Computed values

compound  space group  case  theory  result
KRhTe2  R3m  -  PBEsol  lattice parameter a 4.078 angstrom; lattice parameter c 22.90 angstrom; mass per unit volume 6.001 g/cm^3; mean nearest-neighbor separation 2.868 angstrom; minimum atomic pair distance r_min 2.670 angstrom
AcCN2F  P21/m  -  r2SCAN  lattice parameter a 5.453 angstrom; unit-cell edge length b 4.158 angstrom; lattice parameter c 6.684 angstrom; mass per unit volume 6.482 g/cm^3; mean nearest-neighbor separation 1.736 angstrom; β (conventional cell) 104.7 degrees
GeSSe  -  atomically thin sheet  r2SCAN  lattice parameter a 21.16 angstrom; unit-cell edge length b 21.81 angstrom; out-of-plane distance between the outermost atoms 2.918 angstrom
Ta3B4  Immm  Fe(Ta) center (7-fold site), 1-in-15 replacement  r2SCAN  lattice parameter a 3.116 angstrom; unit-cell edge length b 3.280 angstrom; lattice parameter c 13.96 angstrom; avg. dopant–NN distance (7 neighbors) 2.361 angstrom; ΔV_atom/V_atom -1.036 %